{"compound": "*CH₃C(CH₃)N + *O → *CH₃C(CH₂)N + *OH on W(110)", "method": "rev-vdW-DF2", "C-H distance in the transition state (breaking bond) [Å]": 1.50, "H-O distance in the transition state (forming bond) [Å]": 1.17, "magnitude of the transition state's imaginary frequency (rigid slab) [cm-1]": 1046, "net Bader charge on the adsorbate in the transition state [e]": -2.06, "zero-point correction to the forward barrier [eV]": -0.12}
{"compound": "gaseous Ge(SH)⁺", "system": "singlet, cation of: (sulfanyl)germanium", "method": "ωB97X-D3(BJ)", "Ge-S distance [Å]": 2.132}
{"compound": "orthorhombic Rh₂Si(100) surface", "space_group": "Pnma, #62", "system": "outer planes as cut: Rh/Si/Si/Rh at depths of 0.0/0.3/0.7/1.0 Å, axes: 5.5 × 3.9 × 7.4 Å", "method": "rev-vdW-DF2", "remark": "not checked against measurements", "surface energy (at mid-range chemical potentials) [J/m²]": 2.1, "surface energy (Si-poor limit) [J/m²]": 2.2, "surface energy (Si-rich limit) [J/m²]": 2.0}
{"compound": "amorphous InGaZnO₄ quenched at 270 K/ps", "system": "O atom (bonded to 2 In and 1 Ga; 3.56 Å from the defect) at interstitial H (charge +1; as a hydroxyl; nearest metals Ga at 2.4 Å, Zn at 2.6 Å, Ga at 2.6 Å, In at 2.7 Å and In at 2.7 Å)", "method": "LAK on r²SCAN geometries", "remark": "such values missed their lab check; a learned potential made the glass", "quadrupole coupling C_Q of ¹⁷O [MHz]": 4.48}
{"compound": "silyl-transfer reaction Zn(CH₃)₂ + Si₂H₆ → Zn(SiH₃)(CH₃) + SiH₃CH₃ in the gas phase", "method": "transition-state theory with Eckart tunneling on ωB97M-V//ωB97X-D3(BJ)", "remark": "not checked against measurements", "log10 of the rate constant in cm³ molecule⁻¹ s⁻¹ (100 °C, high-pressure limit)": -35.7, "log10 of the rate constant in cm³ molecule⁻¹ s⁻¹ (200 °C, high-pressure limit)": -31.1, "log10 of the rate constant in cm³ molecule⁻¹ s⁻¹ (300 °C, high-pressure limit)": -28.1, "log10 of the rate constant in cm³ molecule⁻¹ s⁻¹ (400 °C, high-pressure limit)": -25.9}
{"compound": "amorphous MoO₃ with 4.1 OH/nm² (model of the native oxide on Mo)", "system": "reaction Ru(dmbd)(CO)3 → C9H9O3Ru* + H* (by C-H scission; Ru(dmbd)(CO)3 = tricarbonyl(2,3-dimethylbutadiene)ruthenium), 1.46 nm² supercell", "method": "r²SCAN+rVV10", "remark": "not checked against measurements; one patch of a glass that a learned potential made", "reaction energy (from the separated reactants to the adsorbed products) [eV]": -0.72}
{"compound": "gaseous GaH3(NH3)", "system": "name: amminetrihydridogallium", "method": "B2GP-PLYP-D3(BJ)//ωB97X-D3(BJ)", "remark": "not checked against measurements", "vertical ionization energy [eV]": 9.95, "adiabatic ionization energy (the cation is in loosely held pieces) [eV]": 8.55}
{"compound": "hydrogenated amorphous silicon nitride (a-SiN:H, 20 at.% H, Si₄₄N₆₂H₂₆ supercell)", "system": "reaction Si-N + HF → Si-F + H-N of one molecule with one Si-N bond, at one 1.86 Å bond picked for a low product, with the attacked Si bonded to 4 N, and the leaving N to 3 Si at angles of 120° and 128° to the bond, at the transition state", "method": "r²SCAN+rVV10", "remark": "the glass is a bond-switching model", "Bader charge of the attacked Si [e]": 3.03, "Bader charge of the leaving N [e]": -2.15, "Bader charge of the molecule's F [e]": -0.80, "Bader charge of the transferred H [e]": 0.58}